Calculated properties

Mg₂TeS in Cm; PET-OMat-S (machine-learned potential); formation energy referenced to the F-43m phases of MgTe and MgS: 31.37 meV per atom